DFT results

Fe-Pt-Co compound Fe6PtCo (space group P4/mmm) / PET-OMat-S (machine-learned potential) / elastic constant C44 108.7 GPa / Poisson's ratio (Hill average) 0.310 / longitudinal speed of sound in a polycrystal 5.133 km/s / transverse speed of sound in a polycrystal 2.692 km/s / elastic Debye temperature 388.0 K
β-TaNO (space group P2_1/c), (001) biaxial strain, ε = -1.5% / GGA-PBE / calculated band gap 1.84 eV; vs measured: unstrained TaNO (P21/c): band gap = 2.5 eV
MgZnO2 (magnesium zinc oxide) (space group Cm) / LDA (remark: doubtful: it includes the strain energy of another functional's geometry) / energy of formation -2.19 eV/atom
ScBN2 (space group P3m1), in the AlBN2 lattice / LDA / calculated band gap 1.81 eV
LaCu2Si2 (space group I4/mmm) / GGA-PBEsol / volume 16.7 Å³/atom
Ni-Ga-Pb compound Ni5Ga3Pb2 (space group Cmcm) / GGA-PBE / energy of formation -0.13 eV/atom
trimolybdenum phosphide (space group I-42m), -2.25% axial strain along [001] at fixed cross-section / GGA-PBEsol / mean distance to the nearest neighbour 2.435 Å / shortest distance from P to its first shell of neighbours 2.418 Å / longest distance from P to its first shell of neighbours 2.475 Å
MgCdZn2O4 (magnesium cadmium zinc oxide) (space group P3m1) / MACE-MPA-0 (machine-learned potential) / volume 13.4 Å³/atom